compound & space group & functional & remark & magnetic moment [μB/atom] \\
\hline
Mn8ScTi3 & R3m, #160 & DFT (PBEsol) & - & 0.29 \\
Mn2Si & Fm-3m, #225 & r2SCAN meta-GGA & - & 0.00 \\
IrS4Sn & P63/mmc, #194 & r²SCAN+rVV10 & - & 0.00 \\
BF6Ni & P-1, #2 & r²SCAN+U & the magnetic order is undecided & 0.12 \\
Cl6Fr4Mn & I4/mmm, #139 & r²SCAN+U+rVV10 & - & 0.00 \\
F7NbSc & P21, #4 & r²SCAN+rVV10 & - & 0.00 \\
NiZr2O5 & P21/c & r²SCAN+U & the magnetic order is undecided & 0.25 \\
Y3O4 & Fd-3m & r2SCAN meta-GGA & - & 0.05 \\
ZrMo2N4 & C2/c & r2SCAN meta-GGA & - & 0.00 \\
Cr3O19Ta7 & Pm, #6 & r2SCAN meta-GGA & - & 0.00 \\
Ba2BeP2 & Ibam, #72 & SCAN & - & 0.00 \\
F4GaH & R3c, #161 & r²SCAN+rVV10 & - & 0.00 \\
Be3Te13Zn10 & R3, #146 & r²SCAN+rVV10 & - & 0.00 \\
BO3Rh & R-3c, #167 & r²SCAN+rVV10 & - & 0.00 \\
In2O5Si & Pbcm, #57 & r2SCAN meta-GGA & - & 0.00 \\
Na2S5 & Pnma, #62 & HSE06 hybrid DFT & - & 0.00 \\